Computed values

1. rhombohedral TcCu2Cl6 (space group R-3): r2SCAN+rVV10 net magnetic moment μ 0.0 Bohr magnetons per atom
2. orthorhombic hexavanadium tridecaoxide (V6O13) (space group Fmmm), (012) face, top layer VO, then O and VO: r2SCAN electron work function 5.2 eV
3. CuAu-type In0.5Ga0.5As, arsenic vacancy, at the chemical potential limit most favorable to the defect: r2SCAN+rVV10 with HSE06 band edges E_form (E_F at midgap) 1.73 eV
4. zinc-blende gallium monoarsenide, Hf_i diffusion, singly positive, unpaired electrons: 3: HSE06 (remark: The search reached its limit of time before it had tried every likely hop, so a lower path is likelier than usual; If the spin changes on the way, to 1 unpaired electrons, the barrier in r2SCAN could be as low as 0.88 eV) migration energy for three-dimensional diffusion 1.87 eV
5. monoclinic Th2NaK3O6 (space group C2/c), thorium-on-sodium antisite defect: r2SCAN with HSE06 band edges no. of unpaired e⁻ (charge +3) 0.00, no. of unpaired e⁻ (charge +2) 1, no. of unpaired e⁻ (charge +1) 2, no. of unpaired e⁻ (charge 0) 3, no. of unpaired e⁻ (charge -1) 2
6. rhombohedral AgYTeS (0001) (space group R-3m), top layer S, then Y, from the bulk band edges: HSE06 valence band maximum below the vacuum level 5.9 eV
7. La6ZnGe2S14 (space group P3): r2SCAN enthalpy of formation -1.9 eV/atom
8. stannite CdAg2GeSe4 (space group I-42m), selenium vacancy: r2SCAN+rVV10 with HSE06 band edges zero-phonon line energy E_ZPL for capture of a hole by the defect with charge +1 0.47 eV, relaxation energy E_rel (hole capture, initial charge +1) 0.35 eV, average phonon energy ⟨ħω⟩ for hole trapping at a defect of charge +1 13 meV, lower bound on the HR factor for hole capture at charge +1 26.1, classical nonradiative hole-trapping barrier (defect charge +1 before capture) 0.01 eV